Interstitial F in bixbyite In2O3 [Ia-3] (charge 0, C1 symmetry) was studied in r2SCAN, where its average F–In bond length over 2 bonds to the defect F equals 2.151 Å and its total spin magnetic moment equals 1 μ_B.